DFT results

| compound | symmetry | theory | lowest zone-center optical phonon frequency (negative if imaginary) [cm⁻¹] | mean phonon thermal conductivity κ<sub>ph</sub> at a temperature of 300 K [W m-1 K-1] | lattice thermal conductivity perpendicular to the c axis at 300 K [W m-1 K-1] | c-axis κ<sub>lat</sub> at 300 K [W m-1 K-1] | directionally averaged lattice thermal conductivity at 300 K without isotope scattering [W m-1 K-1] |
|---|---|---|---|---|---|---|---|
| rhombohedral Ga<sub>7</sub>InP<sub>8</sub> | R3m | PBEsol | 36.69 | 42.30 | 50.70 | 25.49 | 45.21 |